{"compound": "Ta2Ti3C5", "space_group": "R-3m", "system": "neutral C vacancy (next to 6 Ti), 40-atom cell", "method": "r²SCAN", "average outward displacement of the defect's nearest neighbors [Å]": 0.091, "maximum host-atom displacement Δr_max [Å]": 0.097}